{"formula": "YNi2B2C", "sg": "I4/mmm", "xc": "DFT-r2SCAN", "energy released upon reaction with solid Mg [eV/atom]": 0.02}
{"formula": "Ti3Re4Ni2", "sg": "I4/mmm", "xc": "DFT-r2SCAN", "energy released upon reaction with solid Mg [eV/atom]": 0.00}